Crystal & Space group & Functional & Calculated energy gap [eV] \\
\hline
BaBi2HfO6 & R3 & HSE06 & 4.09 \\